Computed values

With GGA-PBE, we obtain for LaYSe2 (space group P4/mmm) (remark: doubtful: it includes the strain energy of another functional's geometry) an energy of mixing from LaSe and YSe in the Fm-3m structure of 36.93 meV/atom.
Calculations on LaY2Se3 (space group Immm) with AM05 (remark: doubtful: it includes the strain energy of another functional's geometry) yield an energy of mixing from LaSe and YSe in the Fm-3m structure of 10.85 meV/atom.